Computed values

Mg4Sn3 (Immm)
functional: DFT-r2SCAN
closest Mg–Sn contact distance: 3.08 Å
shortest Mg–Mg bond length: 3.17 Å

Sr2InReN4 (P-1)
functional: DFT-r2SCAN
closest Re–N contact distance: 1.79 Å
closest In–N contact distance: 2.27 Å
closest Sr–N contact distance: 2.57 Å